Calculated properties

| compound | case | method | remark | quadrupole coupling C_Q of ¹¹⁵In [MHz] |
|---|---|---|---|---|
| amorphous In-Ga-Zn oxide (In:Ga:Zn = 1:1:4) | In atom (bonded to 7 O; to 6 O without the defect; 2.64 Å from the defect) at interstitial H (charge -1; as a hydroxyl; nearest metals Zn at 2.5 Å, In at 2.6 Å, Zn at 2.9 Å, In at 2.9 Å and Zn at 3.4 Å) | LAK on r2SCAN geometries | such values missed their lab check, which had only other elements; a learned potential made the glass; metals trap two of the electrons, and in HSE06 such forms are almost never as stable as charge +1; includes a lasting rearrangement of the glass | 133 |